First-principles data

* Fr2HgF6 in Fm-3m, point defect V_{Fr}^{×}, 36-atom cell, μi = μi(pure element): MS-PBEl (remark: doubtful: it includes the strain energy of another functional's geometry) E_form 5.85 eV
* CaLa2SbN in P4/mmm, neutral O interstitial, 30-atom cell, from the pure elements: DFT (PBEsol) E_form -3.58 eV
* zircon LuVO4, point defect Yb_{Lu}, 1-in-6 replacement: r2SCAN meta-GGA lattice parameter along the a axis 7.021 angstrom, c-axis lattice parameter 6.217 angstrom, mean dopant-site bond length (CN = 8) 2.333 angstrom, atomic volume change ΔΩ/Ω0 0.169 %
* Cs2SeF2Cl4 in I4/mmm, point defect V_{Cs}^{×}, 36-atom supercell: HSE06 hybrid DFT theoretical largest spacing between adjacent energy levels near the Fermi level 3.372 eV, theoretical HOMO-LUMO gap 0.000 eV
* Ba2AgO3 in Immm, point defect C_{O} (next to 2 Ag), 1-in-15 replacement: DFT (PBEsol) substitutional energy 6.87 eV
* Sc3RhAl3Sn2 in P-62m, (10-10) surface, 12.0 Å film: SevenNet-0 (machine-learned potential) E_surf 0.98 J m⁻²
* TiSn2S2Se4 in Cm: HSE06+D3(BJ) theoretical largest spacing between adjacent energy levels near the Fermi level 0.712 eV, theoretical HOMO-LUMO gap 0.712 eV
* Mg5Bi(10-10) surface in P-62m, 9.6 Å slab: HSE06 hybrid DFT (remark: doubtful) density of states within about 0.2 eV of the Fermi energy 0.396 states/eV per atom
* BaSr4Ca8(100) surface in C2/m, 18.9 Å slab: HSE06 hybrid DFT theoretical Eg 0.00 eV
* InP in P4_2/mnm: r2SCAN meta-GGA lattice parameter along the a axis 7.201 angstrom, c-axis lattice parameter 4.184 angstrom, crystal density 4.463 g/cm^3, mean nearest-neighbour (NN) spacing 2.536 angstrom, average distance between P and its 4 nearest neighbours 2.562 angstrom; vs lab value: InP (cubic -43m, F-43m): density 4787 kg/m³
* La2Ir(10-10) surface in P-3m1, 14.6 Å slab: HSE06 hybrid DFT (remark: doubtful: it includes the strain energy of another functional's geometry) E_surf 0.90 J m⁻²
* RhSn2 in I4/mcm: OFR2 density of states within about 0.4 eV of the Fermi energy 0.407 states/eV per atom